- BaSiBi in Cmcm: r²SCAN formation energy -0.47 eV atom⁻¹
- W6Mn23 in Fm-3m, ISPIN = 1: r²SCAN formation energy 0.43 eV atom⁻¹
- ScIn3O3 in P-3: r²SCAN formation energy -1.98 eV atom⁻¹
- ReMnGe2 in Pmn21: r²SCAN formation energy -0.02 eV atom⁻¹
- La2TiO5 in C2/m: r²SCAN formation energy -3.64 eV atom⁻¹
- PtTi2O6 in C2/c: r²SCAN formation energy -2.31 eV atom⁻¹
- ScVN2 in Fd-3m: PBEsol formation energy -1.63 eV atom⁻¹
- Sc2Zr4Be6Si3B3 in P-62m: r²SCAN formation energy -0.62 eV atom⁻¹
- Nb10V14GaSn7H2 in Pmmm: r²SCAN formation energy -0.16 eV atom⁻¹
- Lu3MgZrN5 in Cm: r²SCAN formation energy -1.86 eV atom⁻¹
- ZnRuF7 in P212121: r2SCAN+rVV10 formation energy -2.16 eV atom⁻¹
- HgBeO2 in P21: r2SCAN+rVV10 formation energy -1.59 eV atom⁻¹
- Y2Mg2RuIr4Zn3 in Pm: r²SCAN formation energy -0.54 eV atom⁻¹
- Sc2Fe3Si3 in P4/nmm: r²SCAN formation energy -0.49 eV atom⁻¹
- HfGeAs2 in Pmm2: r2SCAN+rVV10 formation energy -0.55 eV atom⁻¹
- MnIrGa2 in I4/mmm: PBEsol formation energy -0.26 eV atom⁻¹
- TbInS3 in Cmcm, ISPIN = 1: r2SCAN+rVV10 formation energy -1.61 eV atom⁻¹
- Li2CaCrC2H2 in P63/mmc: r²SCAN formation energy -0.14 eV atom⁻¹
- MnNi2Bi in P21/m: r2SCAN+rVV10 formation energy -0.10 eV atom⁻¹
- LaFeSnO5 in P21: r2SCAN+U+rVV10 formation energy -2.50 eV atom⁻¹
- La2Co2S5 in Cmc21: r2SCAN+rVV10 formation energy -1.57 eV atom⁻¹
- CaB2TeO6 in P-1: r²SCAN formation energy -2.32 eV atom⁻¹
- ScGa5As in Cm: r²SCAN formation energy -0.39 eV atom⁻¹
- Sc2CrN3 in P-3m1: r²SCAN formation energy -1.76 eV atom⁻¹